{"formula": "amorphous Si22.6Ca7.4La7O63", "xc": "r2SCAN+rVV10", "remark": "a learned potential made the glass; this method failed its lab check; its conductivities tend to be low", "Allen-Feldman thermal conductivity at 300 K [W/(m K)]": 0.702, "thermal diffusivity at 300 K [mm²/s]": 0.356}
{"formula": "amorphous Si18.5Ge9.1Sr8.7O63.8", "xc": "r2SCAN+rVV10", "remark": "a learned potential made the glass; this method failed its lab check; its conductivities tend to be low", "Allen-Feldman thermal conductivity at 300 K [W/(m K)]": 0.622, "thermal diffusivity at 300 K [mm²/s]": 0.333}
{"formula": "amorphous Al17Si11.3Y9.4O62.3", "xc": "r2SCAN+rVV10", "remark": "a learned potential made the glass; this method failed its lab check; its conductivities tend to be low", "Allen-Feldman thermal conductivity at 300 K [W/(m K)]": 0.944, "thermal diffusivity at 300 K [mm²/s]": 0.432}
{"formula": "amorphous Hf12.7La9.1Y9.1Ti5.5O63.6", "xc": "r2SCAN+rVV10", "remark": "a learned potential made the glass; this method failed its lab check; its conductivities tend to be low", "Allen-Feldman thermal conductivity at 300 K [W/(m K)]": 0.813, "thermal diffusivity at 300 K [mm²/s]": 0.341}
{"formula": "amorphous ITZO (Sn:In:Zn = 70:20:10)", "xc": "r2SCAN+rVV10", "remark": "a learned potential made the glass; this method failed its lab check; its conductivities tend to be low", "Allen-Feldman thermal conductivity at 300 K [W/(m K)]": 0.783, "thermal diffusivity at 300 K [mm²/s]": 0.317}
{"formula": "amorphous P2O5", "xc": "r2SCAN+rVV10", "remark": "a learned potential made the glass; this method failed its lab check; its conductivities tend to be low", "Allen-Feldman thermal conductivity at 300 K [W/(m K)]": 0.565, "thermal diffusivity at 300 K [mm²/s]": 0.309}
{"formula": "amorphous Si0.311C0.27N0.419:H (26 at.% H, ρ = 2.621 g/cm³)", "xc": "r2SCAN+rVV10", "remark": "a learned potential made the glass; this method failed its lab check; its conductivities tend to be low", "Allen-Feldman thermal conductivity at 300 K [W/(m K)]": 1.18, "thermal diffusivity at 300 K [mm²/s]": 0.558}
{"formula": "amorphous Si27.7Al9.2O50.4N12.6", "xc": "r2SCAN+rVV10", "remark": "a learned potential made the glass; this method failed its lab check; its conductivities tend to be low", "Allen-Feldman thermal conductivity at 300 K [W/(m K)]": 0.951, "thermal diffusivity at 300 K [mm²/s]": 0.523}
{"formula": "amorphous Al28.7Hf6.2Lu3.9O61.2", "xc": "r2SCAN+rVV10", "remark": "a learned potential made the glass; this method failed its lab check; its conductivities tend to be low", "Allen-Feldman thermal conductivity at 300 K [W/(m K)]": 1.03, "thermal diffusivity at 300 K [mm²/s]": 0.420}
{"formula": "amorphous germanium-silicon-tellurium (42 at.% Ge, 22 at.% Si and 36 at.% Te)", "xc": "r2SCAN+rVV10", "remark": "a learned potential made the glass; this method failed its lab check; its conductivities tend to be low", "Allen-Feldman thermal conductivity at 300 K [W/(m K)]": 0.181, "thermal diffusivity at 300 K [mm²/s]": 0.132}
{"formula": "amorphous Ge23In15Te62", "xc": "r2SCAN+rVV10", "remark": "a learned potential made the glass; this method failed its lab check; its conductivities tend to be low", "Allen-Feldman thermal conductivity at 300 K [W/(m K)]": 0.140, "thermal diffusivity at 300 K [mm²/s]": 0.117}
{"formula": "amorphous Ti28.7Bi2.7Si2.4O66.2", "xc": "r2SCAN+rVV10", "remark": "a learned potential made the glass; this method failed its lab check; its conductivities tend to be low", "Allen-Feldman thermal conductivity at 300 K [W/(m K)]": 1.06, "thermal diffusivity at 300 K [mm²/s]": 0.423}
{"formula": "amorphous ITO (Sn:In = 57:43)", "xc": "r2SCAN+rVV10", "remark": "a learned potential made the glass; this method failed its lab check; its conductivities tend to be low", "Allen-Feldman thermal conductivity at 300 K [W/(m K)]": 0.792, "thermal diffusivity at 300 K [mm²/s]": 0.325}
{"formula": "amorphous Al60Zr40 oxide", "xc": "r2SCAN+rVV10", "remark": "a learned potential made the glass; this method failed its lab check; its conductivities tend to be low", "Allen-Feldman thermal conductivity at 300 K [W/(m K)]": 1.15, "thermal diffusivity at 300 K [mm²/s]": 0.461}
{"formula": "amorphous Al16Si13.7Ba9.4O60.9", "xc": "r2SCAN+rVV10", "remark": "a learned potential made the glass; this method failed its lab check; its conductivities tend to be low", "Allen-Feldman thermal conductivity at 300 K [W/(m K)]": 0.682, "thermal diffusivity at 300 K [mm²/s]": 0.365}
{"formula": "amorphous Hf15.3Zr11.7La8.5Mg4.8O35.8N23.9", "xc": "r2SCAN+rVV10", "remark": "a learned potential made the glass; this method failed its lab check; its conductivities tend to be low", "Allen-Feldman thermal conductivity at 300 K [W/(m K)]": 0.749, "thermal diffusivity at 300 K [mm²/s]": 0.328}
{"formula": "amorphous Si50La39P11 oxide", "xc": "r2SCAN+rVV10", "remark": "a learned potential made the glass; this method failed its lab check; its conductivities tend to be low", "Allen-Feldman thermal conductivity at 300 K [W/(m K)]": 0.582, "thermal diffusivity at 300 K [mm²/s]": 0.295}
{"formula": "amorphous B51Ti25Al24 oxide", "xc": "r2SCAN+rVV10", "remark": "a learned potential made the glass; this method failed its lab check; its conductivities tend to be low", "Allen-Feldman thermal conductivity at 300 K [W/(m K)]": 0.850, "thermal diffusivity at 300 K [mm²/s]": 0.399}
{"formula": "amorphous In15.1Sn9.7Ge6.5Zr4.7O64.2", "xc": "r2SCAN+rVV10", "remark": "a learned potential made the glass; this method failed its lab check; its conductivities tend to be low", "Allen-Feldman thermal conductivity at 300 K [W/(m K)]": 0.779, "thermal diffusivity at 300 K [mm²/s]": 0.321}
{"formula": "amorphous Si0.894C0.106:H (34 at.% H, ρ = 2.000 g/cm³)", "xc": "r2SCAN+rVV10", "remark": "a learned potential made the glass; the alloy has partly unmixed; this method failed its lab check; its conductivities tend to be low", "Allen-Feldman thermal conductivity at 300 K [W/(m K)]": 0.534, "thermal diffusivity at 300 K [mm²/s]": 0.307}
{"formula": "amorphous arsenic-tellurium-selenium (37 at.% As, 40 at.% Te and 23 at.% Se)", "xc": "r2SCAN+rVV10", "remark": "a learned potential made the glass; this method failed its lab check; its conductivities tend to be low", "Allen-Feldman thermal conductivity at 300 K [W/(m K)]": 0.132, "thermal diffusivity at 300 K [mm²/s]": 0.105}
{"formula": "amorphous silicon-tellurium-selenium (32 at.% Si, 63 at.% Te and 5 at.% Se)", "xc": "r2SCAN+rVV10", "remark": "a learned potential made the glass; this method failed its lab check; its conductivities tend to be low", "Allen-Feldman thermal conductivity at 300 K [W/(m K)]": 0.121, "thermal diffusivity at 300 K [mm²/s]": 0.113}
{"formula": "amorphous Hf29.4Lu3.1Sr2.1O65.5", "xc": "r2SCAN+rVV10", "remark": "a learned potential made the glass; this method failed its lab check; its conductivities tend to be low", "Allen-Feldman thermal conductivity at 300 K [W/(m K)]": 0.801, "thermal diffusivity at 300 K [mm²/s]": 0.322}
{"formula": "amorphous B78Si13H9 at 1.985 g/cm³", "xc": "r2SCAN+rVV10", "remark": "a learned potential made the glass; this method failed its lab check; its conductivities tend to be low", "Allen-Feldman thermal conductivity at 300 K [W/(m K)]": 0.838, "thermal diffusivity at 300 K [mm²/s]": 0.391}
{"formula": "amorphous antimony-selenium (36 at.% Sb and 64 at.% Se)", "xc": "r2SCAN+rVV10", "remark": "a learned potential made the glass; this method failed its lab check; its conductivities tend to be low", "Allen-Feldman thermal conductivity at 300 K [W/(m K)]": 0.166, "thermal diffusivity at 300 K [mm²/s]": 0.126}
{"formula": "amorphous N55Si45 at 3.076 g/cm³", "xc": "r2SCAN+rVV10", "remark": "a learned potential made the glass; this method failed its lab check; its conductivities tend to be low", "Allen-Feldman thermal conductivity at 300 K [W/(m K)]": 1.49, "thermal diffusivity at 300 K [mm²/s]": 0.704}
{"formula": "amorphous silicon-antimony-selenium (15 at.% Si, 15 at.% Sb and 70 at.% Se)", "xc": "r2SCAN+rVV10", "remark": "a learned potential made the glass; this method failed its lab check; its conductivities tend to be low", "Allen-Feldman thermal conductivity at 300 K [W/(m K)]": 0.131, "thermal diffusivity at 300 K [mm²/s]": 0.106}
{"formula": "amorphous Hf19.4Ti8.1Al3.7Si2.7O66", "xc": "r2SCAN+rVV10", "remark": "a learned potential made the glass; this method failed its lab check; its conductivities tend to be low", "Allen-Feldman thermal conductivity at 300 K [W/(m K)]": 0.828, "thermal diffusivity at 300 K [mm²/s]": 0.331}
{"formula": "amorphous Hf21.4Al14.3O64.3", "xc": "r2SCAN+rVV10", "remark": "a learned potential made the glass; this method failed its lab check; its conductivities tend to be low", "Allen-Feldman thermal conductivity at 300 K [W/(m K)]": 0.894, "thermal diffusivity at 300 K [mm²/s]": 0.349}
{"formula": "amorphous Si32Ge13Te55", "xc": "r2SCAN+rVV10", "remark": "a learned potential made the glass; this method failed its lab check; its conductivities tend to be low", "Allen-Feldman thermal conductivity at 300 K [W/(m K)]": 0.132, "thermal diffusivity at 300 K [mm²/s]": 0.112}
{"formula": "amorphous Si23.1Zn8.3Zr4.7O63.9", "xc": "r2SCAN+rVV10", "remark": "a learned potential made the glass; this method failed its lab check; its conductivities tend to be low", "Allen-Feldman thermal conductivity at 300 K [W/(m K)]": 0.729, "thermal diffusivity at 300 K [mm²/s]": 0.374}
{"formula": "amorphous Ge32As24Te44", "xc": "r2SCAN+rVV10", "remark": "a learned potential made the glass; this method failed its lab check; its conductivities tend to be low", "Allen-Feldman thermal conductivity at 300 K [W/(m K)]": 0.150, "thermal diffusivity at 300 K [mm²/s]": 0.114}